When HfTiSi2 in P21/m is calculated with PBE, the DOS near E_F (about ±0.2 eV) is 0.288 states/eV per atom. When eta-AuSn4 in Ccce is calculated with r²SCAN, the E_f is 0.03 eV/atom. When AuSn4 (η, Aea2) is measured, the formation enthalpy is -38.7 kJ/mol (273 K). We ran PBE+D3(BJ) on Al₂BiSb in P4mm, tetragonal and found that its ρ is 6.010 g/cm³, its average nearest-neighbor distance is 2.795 angstrom and its Al–neighbour distance averaged over the 12 closest atoms is 3.363 angstrom. When the (11-20) facet of ordered ZnSe₀.₅Te₀.₅ in P3m1, trigonal (8.4 Å thick film) is calculated with PBE+D3, the CBM depth below vacuum is 3.70 eV.